DFT results

compound & symmetry & system & functional & DOS within ~0.2 eV of EF [states/eV per atom] \\
\hline
GaRu4Ti5(110) slab & #123 & 8.7 Å film & DFT-r2SCAN & 0.690 \\